First-principles data

Task: estimate the HSE06 result for Ca_Hf-H_i in monoclinic HfO2 (remark: the host may rearrange around Ca_Hf–H_i(+1)).
Answer: metastable ε(+1/0) − Ev 1.13 eV and metastable donor ionization energy (+1/0) 4.56 eV